the H-transfer step from adsorbed CH₂C(CH)O to the Ru(101̄5) surface, CH₂C(CH)O* → CHC(CH)O* + H* was studied in rev-vdW-DF2 (remark: this method missed its lab check), where its E_TS − E_IS, with the adsorbed reactant as initial state equals 0.75 eV.
the H-transfer step from adsorbed BHI to the Mo(321) surface, BHI* → BI* + H* was studied in r²SCAN+rVV10//rev-vdW-DF2 (remark: the same calculation in rev-vdW-DF2 missed its lab check; a lower path, on which other bonds change too, may exist; further bonds break past the saddle), where its E_TS − E_IS, with the adsorbed reactant as initial state equals 0.70 eV.